Simulation summary

Si(100)-(2×1) with coadsorbed NH2 and H (one pair per dimer, all NH2 along one edge of the dimer row), band of the bend of NH bonded to Hf and Si (the higher in wavenumber of 2 such; one mode per cell) at the reacting site after the step N-H* + HfCl4 → N-HfCl3* + HCl, A_cell = 1.2 nm²
functional: r2SCAN+rVV10
remark: the product may have lower forms
harmonic vibrational frequency: 989 cm-1